DFT results

DFT (PBEsol) run on CaPb2S3 (space group P-3m1) finished: elastic stiffness constant C13 = 46.19 GPa, elastic stiffness constant C33 = 93.87 GPa, elastic stiffness constant C44 = 49.12 GPa, Voigt-Reuss-Hill Poisson ratio ν_VRH = 0.265, longitudinal wave velocity of the polycrystalline aggregate = 4.142 km/s, aggregate shear-wave velocity VS = 2.343 km/s